First-principles data

GaBAs2 in P-4m2, 12 GPa by r2SCAN+D3(BJ) -> computed band gap 0.57 eV
Sr2PbO4-type Cd2SnO4, under uniaxial strain of +2.25% in the [001] direction, other dimensions fixed by r2SCAN+rVV10 -> computed band gap 1.01 eV
V2CuC in R-3m by HSE06 -> density of states within about 0.2 eV of the Fermi level 0.566 states/eV per atom, mean Fermi velocity 3.830 10⁵ m/s
IrRh3 in P-6m2 by HSE06 (remark: doubtful: it includes the strain energy of another functional's geometry) -> formation energy 0.09 eV/atom
MnNi4 in Immm by r2SCAN -> density 8.614 g/cm³, mean distance to the nearest neighbour 2.457 Å, lattice constant a 2.574 Å, lattice constant b 3.417 Å, lattice constant c 12.70 Å, mean distance from the Mn site to its 12 nearest neighbours 2.539 Å
MgTaPt6 in Cmmm by PBEsol -> density of states within about 0.4 eV of the Fermi level 0.845 states/eV per atom, shear modulus (Hill average) 99.11 GPa, Young's modulus (Hill average) 262.2 GPa, highest zone-centre vibration of the computed cell 282.1 cm⁻¹, energy of mixing from TaPt3 and MgPt3 in the I4/mmm structure -1.372 meV/atom, Poisson's ratio (Hill average) 0.323
ZrTaP in P-62m by rMS-RPBEl -> density of states within about 0.2 eV of the Fermi level 0.853 states/eV per atom
Cu2SiS2Te in Imm2, 12 GPa by PBEsol (remark: doubtful) -> static dielectric constant 12.3
Sc2ZrIn in P4/mmm by HISS -> volume 23.2 Å³/atom
Rh2NiCu4 in I4/mmm by SevenNet-0 (machine-learned potential) (remark: doubtful: it relaxed to a cell whose proportions differ from the given one's by over 8%) -> volume 14.1 Å³/atom
Pd7Cu in Fm-3m by r2SCAN+rVV10 -> density of states within about 0.2 eV of the Fermi level 1.421 states/eV per atom
Cd2SnGeAs4 in I-42m by WC (remark: doubtful: it includes the strain energy of another functional's geometry) -> formation energy -0.03 eV/atom
Cr2MoIr6Zn3 in Cmmm by PBEsol -> bulk modulus 266 GPa
Cd5SSe3Te in Imm2 by PBEsol -> hole mass (harmonic mean over directions) 0.146 m_e, shear modulus (Hill average) 15.30 GPa, Young's modulus (Hill average) 41.74 GPa, Poisson's ratio (Hill average) 0.364, longitudinal speed of sound in a polycrystal 3.581 km/s
Y2Ni6B in Fm-3m by PBEsol (remark: without LO-TO splitting) -> highest zone-center phonon 549 cm-1
MgGa2GeN4 in I-42m by PBEsol -> computed smallest direct gap 2.114 eV